Calculations on a bismuth-site vacancy (V_{Bi}) in anti-K2NiF4-type Ca4Bi2O with a hydrogen-like model (on r2SCAN+rVV10's band mass) (remark: a hydrogen-like estimate) yield a depth of the defect donor level below the conduction band edge (DD-RSH-CAM functional) of 0.01 eV.

Calculations on Bi4Si3O12 in I-43d with G0W0@r2SCAN (with r2SCAN's spin-orbit coupling added) yield a computed direct QP gap (G₀W₀+SOC) of 5.62 eV and a computed minimum direct gap minus fundamental gap from G0W0 with spin-orbit coupling of 0.07 eV.

With r2SCAN, we obtain for pseudowollastonite-type SrSiO3 an elongation of the Wulff shape of 1.44, an equilibrium crystal shape (ECS) flatness of 1.127, a percentage of total facet area from the dominant form in the equilibrium morphology of 27 %, a mean surface energy of the equilibrium morphology of 0.85 J m⁻² and a formation energy of a 5 nm nanoparticle of -3.163 eV/atom.

With r2SCAN, we obtain for phosphorus at an interstitial site (P_{i}) in cubic Zr3Ta3N in No. 227 (remark: with one N atom pushed out of its site) an excess volume of the cell with one added P atom over the pristine cell of 26.3 Å³.

Calculations on the (001) surface of tetragonal Fe5SiB2 in No. 140 with RPBE yield an adsorption energy of atomic hydrogen at the GGA-RPBE level of -0.228 eV.

Calculations on tetragonal TaFePt6 in No. 123 with r2SCAN yield a mass density of 19.21 g cm⁻³, an energy relative to the most stable decomposition products of 62 meV per atom, an E_coh of 6.30 eV/atom and a density of states at the Fermi energy of 0.44 per eV per atom.

With r2SCAN, we obtain for tetragonal HfNbSb in No. 139 a magnetic moment per atom of 0.00 Bohr magnetons per atom.

With r2SCAN, we obtain for monoclinic YZr5N4 in No. 12 an E_form of -1.54 eV/atom.